Calculated properties

At the SevenNet-0 (machine-learned potential) level, V3Pd6Zn2Cd (Cmmm) shows a bulk modulus of 163 GPa.
At the rVV10 level, HfSTe (C2/m) shows an energy of formation of -1.19 eV/atom.
According to DFT-PBEsol, SrLaSi2 (Cmcm) has a lowest optical phonon at the zone centre (negative if imaginary) of 80.67 cm⁻¹, an electron-phonon coupling constant λ of 0.296 and an electrons' mean free path at 300 K of 5.913 nm.
According to vdW-DF2, V2NiPd5 (I4/mmm) has a net moment of 0.32 μB/atom.
At the DFT-HSE06 level, B3N2As (P3m1) (P = 6 GPa) shows a theoretical band gap of 0.00 eV.
At the TM level, Zr4SiGe (I422) shows a density of states within about 0.4 eV of the Fermi level of 0.560 states/eV per atom and an energy of mixing from Zr2Si and Zr2Ge in the I4/mcm structure of 2.654 meV/atom.
According to PET-OMat-S (machine-learned potential), Zr2WN3 (P-3m1) has an elastic constant C44 of 179.6 GPa, a Poisson's ratio (Hill average) of 0.340, a longitudinal speed of sound in a polycrystal of 6.396 km/s, a transverse speed of sound in a polycrystal of 3.149 km/s and an elastic Debye temperature of 467.4 K.
According to r2SCAN+rVV10, BaCaCuGa (R3m) has a volume of 32.0 Å³/atom.
According to rVV10, Pt3S2Se2Te2 (P3m1) has a density of states within about 0.2 eV of the Fermi level of 0.417 states/eV per atom, a shear modulus (Hill average) of 29.20 GPa, a Young's modulus (Hill average) of 74.54 GPa, an elastic constant C11 of 149.3 GPa, an elastic constant C12 of 54.43 GPa and an elastic constant C13 of 37.59 GPa.
According to DFT-r2SCAN, Sc3Y2N5 (Immm) (remark: doubtful) has a mean electron mass of 0.23 m_e.
At the DFT-r2SCAN level, half-Heusler HfIrBi (F-43m) shows a density of 14.60 g/cm³, a mean distance to the nearest neighbour of 2.777 Å, a lattice constant a of 6.413 Å and a mean distance from the Ir site to its 8 nearest neighbours of 2.777 Å.
At the MACE-MPA-0 (machine-learned potential) level, Sr2SeH2 (I4/mmm) (remark: without LO-TO splitting) shows a top optical phonon of 895 cm-1.
At the DFT-HSE06 level, Y2Pt3PdZn2 (P3m1) shows a density of states within about 0.2 eV of the Fermi level of 0.303 states/eV per atom.
At the DFT-r2SCAN level, LiMgHgBi (F-43m) (remark: doubtful: the gap is so narrow that the bands may be inverted) shows a hole mass (harmonic mean over directions) of 0.069 m_e.
At the DFT-PBEsol level, KNaTeBr4Cl2 (C2) (remark: without LO-TO splitting) shows a top optical phonon of 245 cm-1.
According to SevenNet-0+D3(BJ) (machine-learned potential), LiSc2NbO6 (R3) has a volume of 11.6 Å³/atom.